Simulation summary

tetragonal intermetallic W7Ru (P-4m2) | rVV10 | mean atomic volume 16.5 A^3/atom